Computed values

| crystal | symmetry | system | method | remark | result |
|---|---|---|---|---|---|
| O-Ru(EtCp)* on amorphous Al2O3 (7.2 OH nm⁻²) formed from Ru(EtCp)2 and O-H* by EtCpH elimination | - | reaction Ru(EtCp)* + H2 → RuH(EtCp)* + H* (with that H on an atom that held the fragment), lateral cell area: 1.11 nm² | HSE06-D3(BJ)//r²SCAN+rVV10 | not checked against measurements; one patch of a glass that a learned potential made; the adsorbed molecule has a nearly broken bond; the slab has a lower form | activation barrier from the adsorbed state 0.88 eV |
| gas-phase reaction ZnCp2 + H2O → ZnCp(OH) + CpH | - | - | ωB97M-V//PBE0-D3(BJ) | not checked against measurements | molar enthalpy of reaction, Δ_rH_m, at 298 K 11.4 kJ/mol; ΔG_r at 298 K and 1 bar 4 kJ/mol; ΔG_r at 500 K and 1 bar -2 kJ/mol; ΔG_r at 700 K and 1 bar -8 kJ/mol |
| ZnInGaO4 | R3m | Pt_Zn defect, ordered structure, charge state +2, 2 unpaired electrons, free-carrier scattering neglected, defect concentration 1 × 10²⁰ cm⁻³ | HSE06 (partly with r²SCAN force constants) + T-matrix and Boltzmann transport | the same calculation in r2SCAN missed its lab check on dopants that give free carriers; the defect's scattering is probably a little low; leaves out scattering by the defect's spin or reorientation; the real, disordered material conducts heat much less well | ⟨τ_ph-def⁻¹⟩ at 0.5 THz (IFC perturbation only) 0.10 ns⁻¹; ⟨τ_ph-def⁻¹⟩ at 1 THz (IFC perturbation only) 2.0 ns⁻¹; ⟨τ_ph-def⁻¹⟩ at 1.5 THz (IFC perturbation only) 27 ns⁻¹; ⟨τ_ph-def⁻¹⟩ at 2 THz (IFC perturbation only) 120 ns⁻¹; ⟨τ_ph-def⁻¹⟩ at 3 THz (IFC perturbation only) 67 ns⁻¹; ⟨τ_ph-def⁻¹⟩ at 4 THz (IFC perturbation only) 63 ns⁻¹ |
| the reaction SiHI* → SiH* + I* on Si-terminated MnP-type RhSi(011) (axes b < a < c) | - | - | RPBE//rev-vdW-DF2 | - | activation barrier relative to the adsorbed reactant 0.26 eV |
| the Σ59 (553)[1-10] symmetric tilt grain boundary in CsCl-type RuAl | - | - | r2SCAN | not checked against measurements | γ_GB 1.498 J/m^2; interface excess volume per area 0.27 Å |
| CHC(O)CHCC(C)CC(ads) → CCC(C)CCHC(C)O(ads) + H(ads) on the Ru(10-11) surface | - | - | harmonic transition-state theory on optB88-vdW//rev-vdW-DF2 | the same calculation in rev-vdW-DF2 missed its lab check on barriers | log10 k_fwd (s⁻¹) at 200 °C 8.1; log10 k_fwd (s⁻¹) at 300 °C 9.2; log10 k_fwd (s⁻¹) at 400 °C 10.0; log10 k_b (s⁻¹ per site, unit coverages) at 300 °C 6.1 |
| SrTiO3 perovskite (1 In replacing Ti, 1 H interstitial, 8-f.u. cell) | - | zero-stress geometry in P1, lowest-energy atomic arrangement found, axes chosen so that a_pc ≤ b_pc ≤ c_pc | r²SCAN+rVV10 | not checked against measurements | unit-cell dimension a 3.882 Å; b lattice parameter 3.917 Å; lattice parameter c 4.019 Å; cell volume per formula unit 61.11 Å3; mean bridging-anion bond angle between neighbouring octahedra 167.6 °; maximum deviation from 90° of the angles between lattice vectors 0.1 ° |
| an O vacancy with added H and F near the interface of amorphous Al2O3 on amorphous InGaZnO4 | - | 0.7 Å into the amorphous InGaZnO4 from interface 2 | HISS | one site in one model; one charge is only metastable; an unsure charge correction; the same calculation in HSE06 missed its lab check | ε(+2/+1) − E_VBM, a-InGaZnO4 6.56 eV |
| gas-phase reaction BiMe2(NMe2) → BiMe2 + NMe2 | - | - | PBE0-D3(BJ) | not checked against measurements | enthalpy of bond dissociation at 298 K 171.2 kJ/mol; entropy of reaction at 298 K and 1 bar 180 J/(mol K) |
| substitutional B on the S site in freestanding 1T-HfS2 monolayer | - | - | r²SCAN+rVV10 | a further charge may be stable | preferred charge state when the Fermi level lies at the middle of the band gap 1 e |
| interfacial F in the Rh(111)/Ti-TiN(111) coincidence interface (Ti-terminated TiN) | - | one solute per 1.00 nm² of interface, lattice-matched at 16:13 surface cells with a 13.9° twist, mismatch strain of -0.4% and -0.4% taken up by TiN | PBEsol | not checked against measurements; an idealized interface, with no sites tried inside the TiN | ΔE_seg for the most stable segregation site, bulk Rh substitutional reference (negative = attractive) -2.32 eV |
| bare Mo(110) substrate | - | ordered monolayer of the phosphonic acid C18H39O3P (R-PO(OH)2 → RPO3* + H2, R = octadecyl), 4.09 molecules per square nanometre, with 2 in the computational cell | rev-vdW-DF2 | - | N_gauche in the tails 0 per cell; avg. no. of bonds to substrate 4 per molecule; avg. bond length, adsorbate O to substrate Mo 2.18 Å |
| bare W(110) substrate | - | ordered monolayer of the thiol C12H23F3S (R-SH → RS* + ½ H2, R = 12,12,12-trifluorododecyl), 4.72 molecules per square nanometre, with 1 in the computational cell | optB88-vdW on rev-vdW-DF2 geometries | not checked against measurements; noisy by about 0.05 eV | bare-substrate work function 5.07 eV |
| the reactant complex of the gas-phase reaction CH3C(O)OH + SiH(OSiH3)3 → H2 + Si(OSiH3)3(OC(O)(CH3)) | - | singlet; second reactant: a molecular model of a hydride; surface modeled: silica | ωB97X-D3(BJ) | - | d(Si–O) for the bond formed by the reaction 3.00 Å; Si-O Mayer bond order (bond formed by the reaction) 0.06 |
| amorphous InGaZnO_x (In/Ga/Zn molar ratio 2/1/3) | - | In atom (bonded to 6 O; to 5 O without the defect; 3.84 Å from the defect) at interstitial H (charge -1; as H on metal; nearest metals Zn at 1.6 Å, Zn at 1.7 Å, In at 2.9 Å, In at 3.1 Å and Zn at 3.3 Å) | r2SCAN | such values missed their lab check, which had only other elements; a learned potential made the glass; usually not the lowest form at this charge | indium-115 quadrupolar coupling C_Q 165 MHz; quadrupole asymmetry parameter η 0.77 |
| Si-I | - | C_i-H_i pair, M_tot = 0 μ_B at q = +1, M_tot = 1 μ_B at q = 0 | r2SCAN | such energies were too low in their lab check | E_em for electron capture at q = +1 (vertical, if radiative) 0.38 eV; vertical absorption energy for exciting an electron from the defect at charge 0 to the conduction band 0.63 eV; vertical photoluminescence energy for hole capture at charge 0 0.15 eV; optical ionization energy (vertical) for hole detrapping from charge +1 0.39 eV |